At the r²SCAN level, Fe₄PS₇ (#146) (remark: the magnetic order is undecided) shows a net moment of 0.08 μB/atom.